DFT results

trigonal Cr2MnSb3 [P-3m1], +0.5% biaxial strain in the (0001) plane by r²SCAN -> density of states within about 0.4 eV of the Fermi level 0.442 states/eV per atom, spin polarisation near the Fermi level 25.93 %, largest spin moment on one atom 3.499 μB
CaLaAuSi3 [Amm2], -2.25% biaxial strain in the (001) plane, other dimensions held by r²SCAN (remark: doubtful) -> density of states within about 0.4 eV of the Fermi level 0.368 states/eV per atom, energy relative to the unstrained cell 13.43 meV/atom
orthorhombic ordered Hf0.125Ti0.875Si [Fmmm] by r²SCAN -> density of states within about 0.4 eV of the Fermi level 0.544 states/eV per atom
orthorhombic Pt2Ge [Pnma] by GGA-PBEsol -> density of states within about 0.4 eV of the Fermi level 0.243 states/eV per atom
trigonal TaMo2SnSe3S5 [P3m1] by r²SCAN -> density of states within about 0.4 eV of the Fermi level 0.310 states/eV per atom
Ru2PtAg [P3m1], +3% biaxial strain in the (0001) plane by GGA-PBE -> density of states within about 0.4 eV of the Fermi level 0.763 states/eV per atom
tetragonal Co2Ni3Si10 [I4/mmm], -4.5% biaxial strain in the (001) plane, other dimensions held by r²SCAN -> density of states within about 0.4 eV of the Fermi level 0.139 states/eV per atom, energy relative to the unstrained cell 74.70 meV/atom, mean in-plane stress, positive in tension -23.51 GPa
Ti2NbVSi8 [Pmm2] by GGA-PBE -> density of states within about 0.4 eV of the Fermi level 0.442 states/eV per atom
monoclinic ordered TiS1.75Te0.25 [Pm], -1% biaxial strain in the (001) plane by LDA -> density of states within about 0.4 eV of the Fermi level 0.478 states/eV per atom
orthorhombic NbMoReWS8 [Pmm2], -1% biaxial strain in the (010) plane by LDA -> density of states within about 0.4 eV of the Fermi level 0.369 states/eV per atom, energy relative to the unstrained cell 2.586 meV/atom, mean in-plane stress, positive in tension -2.533 GPa
orthorhombic Nb4CN3 [Pmn21] by GGA-PBEsol -> density of states within about 0.4 eV of the Fermi level 0.320 states/eV per atom
Si2CGe [Cm], -1.2% uniaxial strain along [100] by PBE+D3(BJ) -> density of states within about 0.4 eV of the Fermi level 0.149 states/eV per atom
ScTiN2 [R-3m] by GGA-PBEsol -> density of states within about 0.4 eV of the Fermi level 0.308 states/eV per atom, energy relative to the P3m1 order -4.773 meV/atom
monoclinic ordered Hf0.5Zr0.5NbO4 [Pm], on the lattice of HfZrTi2O8 by GGA-PBEsol -> density of states within about 0.4 eV of the Fermi level 0.436 states/eV per atom
Zr3Mo2AlN6 [P3m1], -1.5% uniaxial strain along [0001] by GGA-PBE -> density of states within about 0.4 eV of the Fermi level 0.363 states/eV per atom
vanadium(IV) telluride (VTe2), sheet, on the lattice of CrTe2 by RPBE -> density of states within about 0.4 eV of the Fermi level 0.778 states/eV per atom, largest spin moment on one atom 1.084 μB
hexagonal NbSn3Se8 [P-6m2], -1.2% uniaxial strain along [11-20] by rev-vdW-DF2 -> density of states within about 0.4 eV of the Fermi level 0.505 states/eV per atom
cubic perovskite strontium ferrate(IV) [Pm-3m], spins ferromagnetic by r²SCAN -> density of states within about 0.4 eV of the Fermi level 0.155 states/eV per atom, spin polarisation near the Fermi level 19.56 %, largest spin moment on one atom 3.399 μB; vs observed: SrFeO3 (perovskite, Pm-3m): ordered moment = 2.7 μB (for Fe, 77 K, helical spin structure)
tetragonal La3FeAl2O9 [P4/mmm] by LAK -> density of states within about 0.4 eV of the Fermi level 0.054 states/eV per atom, spin polarisation near the Fermi level -36.27 %
CrTiCN [Cm], +2.4% biaxial strain in the (001) plane, other dimensions held by LDA -> density of states within about 0.4 eV of the Fermi level 0.502 states/eV per atom, largest spin moment on one atom 1.654 μB
Co2Ge [Pnma] by GGA-PBE -> density of states within about 0.4 eV of the Fermi level 0.940 states/eV per atom, spin polarisation near the Fermi level -29.84 %, largest spin moment on one atom 0.814 μB
monoclinic ordered TaMoSe0.5Te3.5 [Pm] by r2SCAN+SOC -> density of states within about 0.4 eV of the Fermi level 0.419 states/eV per atom
orthorhombic Mo3ReS8 [Pmm2] by TPSS -> density of states within about 0.4 eV of the Fermi level 0.274 states/eV per atom
orthorhombic TaWMo2Si8 [Cmm2] by PBE+rVV10L -> density of states within about 0.4 eV of the Fermi level 0.241 states/eV per atom
LaFeSe3 [R3m] by GGA-PBE -> density of states within about 0.4 eV of the Fermi level 0.661 states/eV per atom
orthorhombic ordered Ta0.5Nb0.5N [Amm2], Amm2 order with 58% unlike pairs by GGA-PBEsol -> density of states within about 0.4 eV of the Fermi level 0.095 states/eV per atom
orthorhombic ordered YIn1.5Ga0.5As3 [Pmm2], at 4 GPa by LDA -> density of states within about 0.4 eV of the Fermi level 0.353 states/eV per atom
Ni5Ge3 [C2/c], -2% biaxial strain in the (100) plane by optB86b-vdW -> density of states within about 0.4 eV of the Fermi level 0.516 states/eV per atom
monoclinic HfTi6N7 [C2/m], -2.4% uniaxial strain along [001] by revPBE -> density of states within about 0.4 eV of the Fermi level 0.399 states/eV per atom
L10 MnNi, at 6 GPa by r²SCAN (remark: doubtful: the run may have ended in a false, metastable or unconverged electronic or spin state) -> density of states within about 0.4 eV of the Fermi level 0.583 states/eV per atom, largest spin moment on one atom 3.628 μB
HfZrTiN3 [C2/m], +1% biaxial strain in the (001) plane, other dimensions held by r²SCAN -> density of states within about 0.4 eV of the Fermi level 0.313 states/eV per atom, energy relative to the unstrained cell 4.064 meV/atom, mean in-plane stress, positive in tension 6.054 GPa
monoclinic ordered ReS0.25Te1.75 [Cm] by optB88-vdW -> density of states within about 0.4 eV of the Fermi level 0.381 states/eV per atom